First-principles data

With TASK, we obtain for V_O near the a-SiO2/β-Ga2O3(-201) interface (3.0 Å from interface 2 on the β-Ga2O3 side, 4-fold Ga-coordinated site) (remark: one site in one model; the same calculation in HSE06 missed its lab check) a transition level above valence band of β-Ga2O3 (0/-1) of 3.70 eV.

With DFT-HSE06, we obtain for C on O's site near the interface of amorphous Al2O3 on β-Ga2O3(-201) (β-Ga2O3, 0.8 Å from interface 1) (remark: one site in one model; the defect moves or rebonds away from this site; includes a wider rearrangement of the stack; this method missed its lab check) a transition level above valence band of β-Ga2O3 (+6/+4) of 2.48 eV.